Calculated properties

| Compound | Method | Remark | Highest optical phonon frequency at Γ [cm⁻¹] | experiment |
|---|---|---|---|---|
| anatase hafnium(IV) oxide | DFT (PBE) | without LO-TO splitting | 639 | HfO2 (monoclinic, P21/c): highest zone-centre phonon 774 cm⁻¹ (highest Raman-active mode, Raman spectroscopy) |